1. P3Sr (C2/m), 2 GPa: r2SCAN meta-GGA volume per atom 21.5 A^3/atom